Computed values

crystal & space group & system & functional & remark & net moment [μB per atom] \\
\hline
NaNiO2 & P21/c & (010) surface, 13.5 Å film & r2SCAN & - & 0.2 \\
BaFeRhAs2 & I-4m2 & (100) surface, 7.9 Å film & HSE06 & - & 0.5 \\
Co$_4$Ni$_3$ intermetallic & Immm, #71 & - & vdW-DF-cx & - & 1.2 \\
sodium copper chromium telluride Na$_2$Cu$_2$CrTe$_4$ & C2/m, #12 & (010) surface plane, 7.9-Å-thick slab & r2SCAN+rVV10 & - & 0.3 \\
gadolinium palladium antimonide GdPdSb & - & film, in (10$\bar{1}$0) orientation,, approx. thickness 8 Å, Pt instead of the outermost Pd & HSE06 & - & 2.4 \\
Co2Pt6Ni & Fmmm & - & r2SCAN & - & 0.8 \\
MnPdO4 & C2/m & sheet, 2 layers & HSE06 & not the ground state & 0.5 \\
MnFe$_2$Al$_3$ intermetallic & P4/mmm, #123 & (101) surface plane, 5.4-Å-thick slab & N12 & - & 0.7 \\